According to r2SCAN, Sr2Rh [Pnma, No. 62] has a ρ × λ (worst axis) of 38.2 ×10⁻¹⁶ Ω m².
According to HSE06, CsAgPtBr6 [P312, No. 149] has a theoretical minimum direct energy gap of 2.17 eV, a theoretical E_gap with SO coupling of 2.14 eV and a theoretical spin-orbit-corrected direct band-gap energy of 2.17 eV.
According to r2SCAN, La(SeH)2Cl [P2_1/m, No. 11] has a La 5d PDOS per atom integrated over occupied states of 1.6, a La 4f PDOS per atom integrated over occupied states of 0.2, a centre of gravity of the occupied La 4f states with respect to the top of the valence band of -1.82 eV, a H 1s PDOS per atom integrated over occupied states of 0.6, a centre of gravity of the occupied H 1s states with respect to the top of the valence band of -4.66 eV and a Se 4p PDOS per atom integrated over occupied states of 4.5.
At the r2SCAN level, Sr6Ag2S [P2_1/c, No. 14] shows a ρ × λ (worst axis) of 41.1 ×10⁻¹⁶ Ω m².
According to HSE06, Zr2PtSi2 [Immm, No. 71] has a theoretical energy band gap of 0.00 eV.
According to r2SCAN, Y2MgPd3 [P-3m1] has a formation enthalpy of -0.82 eV/atom.
According to r2SCAN, Y3Ni2Ge4 [C2/m, No. 12] has a CIE 1976 lightness of 72, an a* of 2, a colour coordinate b* of -1 and a C*_ab of 2.
According to r2SCAN, LaPd [Pnma] has a V/N of 25.5 Å³/atom.
According to r2SCAN, Ca2Cu7Al12 [P-3] has a formation enthalpy of -0.25 eV/atom.
At the r2SCAN level, YMg4Cu [Pmma, No. 51] shows a plasma energy of 3.88 eV, a r.m.s. Fermi speed of 5.03 ×10⁵ m/s, an electrical resistivity times electron MFP of 17.8 ×10⁻¹⁶ Ω m², a lowest plasma frequency ω_p of 3.03 eV, a maximum plasma frequency of 4.73 eV and a product of resistivity and electron mean free path along the most favourable axis of 13.5 ×10⁻¹⁶ Ω m².
According to r2SCAN, Zr8Ni21 [P-1, No. 2] has a formation enthalpy of -0.41 eV/atom.
According to r2SCAN+rVV10, CsRbSeS [P3m1, No. 156] has a S 3p PDOS per atom integrated over occupied states of 4.9 and a centre of gravity of the occupied S 3p states with respect to the top of the valence band of -1.86 eV.
According to r2SCAN+rVV10, BaIn2As [P4mm, No. 99] has a mean Bader basin volume V_Bader of Ba of 28.6 Å^3, a mean Bader basin volume V_Bader of In of 29.0 Å^3 and a mean Bader basin volume V_Bader of As of 33.7 Å^3.
According to r2SCAN, Mn4B3 [Pnma] has a V/N of 8.9 Å³/atom.
According to r2SCAN, Sc4GeSiN2 [P-6m2] has an imaginary part of the interband dielectric function at 0.5 eV of 28, an imaginary part of the interband dielectric function at 0.75 eV of 28, an imaginary part of the interband dielectric function at 1 eV of 26, an imaginary part of the interband dielectric function at 1.25 eV of 27, an imaginary part of the interband dielectric function at 1.5 eV of 20 and an imaginary part of the interband dielectric function at 2 eV of 15.
According to r2SCAN, Y2Co3Si [P6_3/mmc, No. 194] has a volume magnetization μ_0M of 0.43 T and a spin polarization at the Fermi level of -2 %.
At the r2SCAN level, Ti2NbIr5 [Pbam, No. 55] shows a real dielectric function ε_1(633 nm) of 8.3 and an absorptive part ε_2 of the complex permittivity for 633 nm light of 31.
At the r2SCAN level, Pd2Au3Sn2 [C2/m, No. 12] shows a plasma energy of 5.88 eV, a r.m.s. Fermi speed of 9.72 ×10⁵ m/s, an electrical resistivity times electron MFP of 14.4 ×10⁻¹⁶ Ω m², a lowest plasma frequency ω_p of 5.26 eV, a maximum plasma frequency of 6.40 eV and a product of resistivity and electron mean free path along the most favourable axis of 12.1 ×10⁻¹⁶ Ω m².
At the r2SCAN+rVV10 shifted to the HSE06 gap level, BaAs2Se4 [Cc, No. 9] shows a refractive index along the b axis at 589 nm of 3.52, a n at 589 nm along the indicatrix axis 12° from the crystallographic c axis of 3.68 and an index of refraction at 589 nm along a principal axis tilted 36° from a of 4.05.
At the r2SCAN+rVV10 level, LaY2Se3 [Immm, No. 71] shows a plasma energy of 5.42 eV, a r.m.s. Fermi speed of 7.17 ×10⁵ m/s, an electrical resistivity times electron MFP of 12.8 ×10⁻¹⁶ Ω m², a lowest plasma frequency ω_p of 5.04 eV, a maximum plasma frequency of 5.81 eV and a product of resistivity and electron mean free path along the most favourable axis of 11.3 ×10⁻¹⁶ Ω m².
According to r2SCAN, ZnSnTeO6 [P-31c, No. 163] has an energy above the hull (EAH) of 72 meV atom⁻¹, a cohesive energy of the solid of 4.08 eV/atom, a mass per unit volume of 6.45 g/cc and a formation energy with SOC of -1.393 eV/atom.
At the r2SCAN level, K2Li2TiS4 [P4_2/mcm, No. 132] shows an average K Bader charge of 0.85 e, an average Li Bader charge of 0.88 e, an average Ti Bader charge of 1.75 e and an average S Bader charge of -1.30 e.
According to r2SCAN+rVV10, WMo3Te6Se2 [P-6m2, No. 187] has a formation enthalpy of -0.36 eV/atom.
According to r2SCAN, YCu5In7 [Imm2, No. 44] has a mean Bader basin volume V_Bader of Y of 17.3 Å^3, a mean Bader basin volume V_Bader of Cu of 15.1 Å^3 and a mean Bader basin volume V_Bader of In of 21.3 Å^3.
At the r2SCAN level, Ga2GeO5 [Cmcm] shows a modulus of elasticity in shear of 81.2 GPa, a modulus of elasticity of 215 GPa, a Poisson's ratio (μ) of 0.33, a mass per unit volume of 5.67 g/cc, a bulk modulus of 207 GPa and a universal anisotropy index (5G_V/G_R + K_V/K_R − 6) of 0.62. Experiment gives Ga2GeO5 (Pnnm) a density of 4.98 g/cm³.
At the r2SCAN shifted to the HSE06 gap level, LiAgSO4 [I-4] shows a refractive index extrapolated to infinite wavelength of 1.59, an ion-clamped dielectric constant of 2.54, a real refractive index (589 nm) of 1.61, a long-wavelength Δn of 0.002, a birefringence value (Δn) at λ = 589 nm of 0.002 and an Abbe number (ν_d) of 68.
At the r2SCAN+rVV10 level, KBr7 [Cmcm, No. 63] shows a mean Bader basin volume V_Bader of K of 21.5 Å^3 and a mean Bader basin volume V_Bader of Br of 35.4 Å^3.
At the r2SCAN level, Ba2Au7Ga2 [C2/m] shows an unscreened Drude plasma frequency ħω_p of 3.61 eV, a minimum principal-axis bare plasma energy ħω_p,min of 2.76 eV, a −Re(ε)/Im(ε) at a wavelength of 633 nm of 0.15, a solar absorptance of an opaque sample of 43 %, a daylight transmittance of a 10 nm film of 32 % and a hyperbolic window width of 0.00 eV.
At the r2SCAN level, NbWMo14 [P4/mmm, No. 123] shows an average Nb Bader charge of 0.69 e, an average W Bader charge of -0.19 e and an average Mo Bader charge of -0.04 e.
At the r2SCAN level, HfCrMn [Imma] shows a formation enthalpy of -0.06 eV/atom.
At the r2SCAN+rVV10 level, C14H18BrNOS [P2_1, No. 4] shows a N quadrupolar coupling magnitude of 3.83 MHz, a frequency of the uppermost N NQR line of 3.14 MHz, a principal EFG component V_zz at the S site of -22.6 ×10²¹ V/m², a quadrupole asymmetry parameter for sulfur of 0.70, a S quadrupolar coupling magnitude of 37.9 MHz and a frequency of the uppermost S NQR line of 20.4 MHz.
According to r2SCAN, Zr3NiRh2Zn3 [P-62m, No. 189] has a Zn quadrupolar coupling magnitude of 1.65 MHz and a frequency of the uppermost Zn NQR line of 0.480 MHz.